DFT results

With r²SCAN, we obtain for a single oxygen vacancy flanked by 2 N that substitute for 2 O, near the interface of amorphous HfO<sub>2</sub> on amorphous In<sub>2</sub>O<sub>3</sub> (5.4 Å deep in a-HfO<sub>2</sub>, measured from interface 1) (remark: one site in one model; shallow levels aren't counted; the defect moves or rebonds away from this site; includes a wider rearrangement of the stack) a stable charge across the gap of amorphous In2O3 of 4 e.